Computed values

SCAN gives monoclinic As1 Au1 Cu1 K4 P1 in Cm (remark: doubtful: it includes the strain energy of another functional's geometry) an alloy formation enthalpy from the C2/m parent compounds K4AuCuAs2 and K4AuCuP2 of 0.658 meV per atom.